Calculated properties

r2SCAN meta-GGA gives the (112̄0) facet of Hf₂Ti₂C₃N in R3̄m, rhombohedral (film thickness 4.7 Å) a work function of 3.70 eV.

DFT (PBEsol) predicts that a (110)-oriented film of intermetallic Ru₂AuAl₃ (film thickness ~11 Å, plane indexed on the ordered lattice, Mg replacing the outermost Al atoms) has a density of states within about 0.2 eV of the Fermi level of 0.757 states/eV per atom.

r2SCAN meta-GGA gives a neutral S-on-Ag antisite in AgCuPS₄ in I4̄, tetragonal (35-atom supercell) a mean outward shift of the defect site's first shell of neighbours of 0.002 Å and a largest shift of a host atom of 0.673 Å.

SevenNet-0 (machine-learned potential) predicts that Cs2Na2MgCd3Sb4 in Cm has a transverse speed of sound in a polycrystal of 1.332 km/s and an elastic Debye temperature of 135.1 K.